DFT results

| crystal | symmetry | case | theory | remark | result |
|---|---|---|---|---|---|
| Sn<sub>2</sub>Ge<sub>3</sub>Si<sub>7</sub> | Cm | uniaxial strain ε = -1.5% along [001] | r²SCAN | - | near-Fermi-level density of states (DOS, window half-width ≈ 0.4 eV) 0.141 states/eV per atom; strain-induced change in total energy 2.720 meV per atom; uniaxial normal stress (compression negative) -2.538 GPa |
| TaCuAl | Amm2 | under an applied pressure of 2 GPa | r²SCAN | - | near-Fermi-level density of states (DOS, window half-width ≈ 0.4 eV) 0.518 states/eV per atom |
| TaMoS<sub>4</sub> | P-3m1 | - | PBEsol | - | near-Fermi-level density of states (DOS, window half-width ≈ 0.4 eV) 0.319 states/eV per atom |
| B2 MnPd | Pm-3m | - | PBEsol | doubtful | near-Fermi-level density of states (DOS, window half-width ≈ 0.4 eV) 0.592 states/eV per atom |
| Ta5Ge3 | I4/mcm | +1.5% biaxial strain in the (001) plane, other dimensions held | PBE | - | near-Fermi-level density of states (DOS, window half-width ≈ 0.4 eV) 0.404 states/eV per atom; strain-induced change in total energy 10.52 meV per atom; average in-plane stress (σ<sub>xx</sub> + σ<sub>yy</sub>)/2 (tensile > 0) 6.553 GPa |
| LaNi<sub>3</sub> | R-3m | - | AM05 | doubtful | near-Fermi-level density of states (DOS, window half-width ≈ 0.4 eV) 0.829 states/eV per atom |
| LaAl<sub>3</sub>C<sub>3</sub> | P6<sub>3</sub>/mmc | +2.4% (0001) biaxial strain, out-of-plane dimension fixed | PBEsol | - | near-Fermi-level density of states (DOS, window half-width ≈ 0.4 eV) 0.155 states/eV per atom; average in-plane stress (σ<sub>xx</sub> + σ<sub>yy</sub>)/2 (tensile > 0) 7.855 GPa |
| HfZr5N6 | C2/m | -1% biaxial strain in the (100) plane | PBEsol | - | near-Fermi-level density of states (DOS, window half-width ≈ 0.4 eV) 0.300 states/eV per atom; strain-induced change in total energy 4.235 meV per atom; average in-plane stress (σ<sub>xx</sub> + σ<sub>yy</sub>)/2 (tensile > 0) -5.882 GPa |
| Ni<sub>10</sub>Zn<sub>3</sub>Si<sub>3</sub> | Amm2 | (010)-plane biaxial strain: +1.5% | PBEsol | - | near-Fermi-level density of states (DOS, window half-width ≈ 0.4 eV) 0.529 states/eV per atom; strain-induced change in total energy 1.983 meV per atom; average in-plane stress (σ<sub>xx</sub> + σ<sub>yy</sub>)/2 (tensile > 0) 1.909 GPa |
| W3Mo5N8 | Cm | +1% biaxial strain in the (001) plane | PBE | - | near-Fermi-level density of states (DOS, window half-width ≈ 0.4 eV) 0.382 states/eV per atom |
| IrCo | R-3m | -2.4% biaxial strain in the (0001) plane | PBE | - | near-Fermi-level density of states (DOS, window half-width ≈ 0.4 eV) 1.226 states/eV per atom; maximum site-projected spin moment 1.418 μ_B |
| CoNi<sub>3</sub>Si<sub>8</sub> | Cmmm | uniaxially strained by +3% along [001], zero transverse strain | PBE | - | near-Fermi-level density of states (DOS, window half-width ≈ 0.4 eV) 0.235 states/eV per atom; strain-induced change in total energy 9.212 meV per atom; uniaxial normal stress (compression negative) 7.078 GPa |